## hydroxylated α-Al2O3(0001) surface with 15.3 bridging OH groups per nm², band of the bend of OH bonded to two Al (the highest in wavenumber of 3 such; 8 modes per cell) at the reacting site before the step O-H* + HfI4 → O-HfI3* + HI, in-plane cell area of 1.4 nm²
rev-vdW-DF2 results
remark: not checked against measurements
IR intensity per cell with the field normal to the surface: 56 km/mol